DFT results

We ran HSE06 hybrid DFT on Cd on Ga's site next to Zn on Ga's site in wurtzite GaN (space group P63mc) (charge 0, spin 1, about C1 symmetry, nucleus: Ga with 4 N at 1.90 to 1.95 Å, 3.36 Å from the atom with the most spin) and found that its ⁶⁹Ga nuclear quadrupole coupling eQV_zz/h is 17.3 MHz, its η_Q is 0.86, its local spin population from Voronoi analysis is -0.006 electrons, its s contribution to the site's PAW-sphere spin magnetisation is -0.005 electrons, its integrated p spin density inside the atomic PAW sphere is -0.007 electrons and its atomic d spin population ρ_d (PAW sphere) is 0.008 electrons.